Computed values

tetragonal HfZrAg in I4mm, No. 107, Na incorporated on the Zr sublattice, 1 in 9
functional: HSE06 hybrid DFT
density of states within about 0.4 eV of the Fermi level: 0.453 states/eV per atom

tetragonal VTaO4 in I-4m2, No. 119, neutral vanadium monovacancy, 30-atom cell
functional: GGA-PBEsol
density of states within about 0.4 eV of the Fermi level: 0.263 states/eV per atom
spin polarisation near the Fermi level: 94.18 %
net spin moment of the cell: 5 μB
largest spin moment on one atom: 1.000 μB

MgAg2TeSe4 in Imma
functional: HSE06 hybrid DFT
density of states within about 0.4 eV of the Fermi level: 0.125 states/eV per atom

rhombohedral Hf2InN in R-3m, No. 166, B incorporated on the N sublattice, 1 in 7
functional: DFT-LDA
density of states within about 0.4 eV of the Fermi level: 0.361 states/eV per atom

monoclinic Pt4Zn3Al in C2/m, No. 12, Li incorporated on the Zn sublattice (next to 4 Al and 8 Pt), 1 in 12
functional: DFT-LDA
remark: doubtful
density of states within about 0.4 eV of the Fermi level: 0.208 states/eV per atom

trigonal Ga3N2As in P3m1, No. 156
functional: SOGGA
density of states within about 0.4 eV of the Fermi level: 0.114 states/eV per atom

trigonal Ti6Ta2Mo in P-3, No. 147, neutral Ta monovacancy, 27-atom cell
functional: r2SCAN meta-GGA
density of states within about 0.4 eV of the Fermi level: 1.145 states/eV per atom

L12 Fe3Ga in Pm-3m, No. 221, Be incorporated on the Fe sublattice, 16.7% Be
functional: r²SCAN-L
density of states within about 0.4 eV of the Fermi level: 0.564 states/eV per atom
spin polarisation near the Fermi level: -35.07 %
net spin moment of the cell: 10.9 μB
largest spin moment on one atom: 2.306 μB

tetragonal TiVGe in I4/mmm, No. 139, neutral Ge monovacancy, 30-atom cell
functional: AM05
density of states within about 0.4 eV of the Fermi level: 0.753 states/eV per atom

tetragonal MnNi2Al3 in P4/mmm, No. 123, Tl incorporated on the Al sublattice (13-fold site), 1 in 12
functional: DFT-LDA
density of states within about 0.4 eV of the Fermi level: 0.508 states/eV per atom
spin polarisation near the Fermi level: -4.15 %
net spin moment of the cell: 11.03 μB
largest spin moment on one atom: 2.979 μB

monoclinic IrPd3Ge2Si2 in Pm, No. 6
functional: HSE06 hybrid DFT
density of states within about 0.4 eV of the Fermi level: 0.196 states/eV per atom

monoclinic La3GeSe2 in C2/m, No. 12, Si incorporated on the Ge sublattice, 1 in 5
functional: GGA-PBEsol
density of states within about 0.4 eV of the Fermi level: 0.386 states/eV per atom